formula & space group & system & theory & average transverse strain [%] \\
\hline
CdZnSSe & No. 156 & -2.4% uniaxial strain along [0001] & PBEsol & 0.802 \\
wurtzite ZnO & P63mc & -0.5% uniaxial strain along [0001] & PBE & 0.161 \\
GeBiSbTe4 & R-3m & +1% uniaxial strain along [1-100] & rVV10 & -0.364 \\
LiNbO3-type MgSnO3 & - & -1% uniaxial strain along [0001] & PBEsol & 0.250 \\